DFT results

monoclinic Ag₂HgSiSe₃S [Cm] / r2SCAN+rVV10 / Bader partial charge averaged over Ag sites: 0.36 e / Bader partial charge averaged over Hg sites: 0.47 e / Bader partial charge averaged over Si sites: 2.31 e / Bader partial charge averaged over Se sites: -0.80 e / Bader partial charge averaged over S sites: -1.09 e
cubic Zr₆Os₇Al₁₆ [Fm3̄m] / r2SCAN meta-GGA / Bader partial charge averaged over Zr sites: 1.38 e / Bader partial charge averaged over Os sites: -5.08 e / Bader partial charge averaged over Al sites: 1.70 e